- O vacancy in a sandwich of monoclinic HfO$_{2}$(010) between TiN(001) electrodes, in m-HfO$_{2}$, 4.4 Å from the outermost atomic plane of the electrode at interface 2, coordinated by 4 Hf, 9.4×10¹³ cm⁻²: LAK (remark: one site in one model; only its sign was checked against measurements) ΔSBH for electrons (positive = increase in effective work function) 0.03 eV